Calculated properties

Compound, Space group, Case, Theory, Remark, Result
wurtzite GaN, P63mc, "As on N's site next to interstitial H, charge 0, spin 1/2, about Cs symmetry, nucleus: N with 4 Ga at 1.90 to 1.96 Å, 1.96 Å from the atom with the most spin, mean of 2 alike", DD-PBE0 on HSE06 geometries, this charge is never the stable one, a_iso(¹⁴N) 28.8 MHz; dipolar hyperfine coupling T of ¹⁴N (A∥ = A_iso + 2T) 3.03 MHz; local spin population from Voronoi analysis 0.067 electrons
wurtzite AlN, P6₃mc, "C_N-Hf_Al pair, charge +1, spin 1/2, about C3v symmetry, nucleus: N with 4 Al at 1.89 to 1.90 Å, 2.94 Å from the atom with the most spin, mean of 3 alike", PBEsol on HSE06 geometries, -, a_iso(¹⁴N) 3.51 MHz; dipolar hyperfine coupling T of ¹⁴N (A∥ = A_iso + 2T) 3.57 MHz; ¹⁴N nuclear quadrupole coupling constant 0.33 MHz; local spin population from Voronoi analysis 0.068 electrons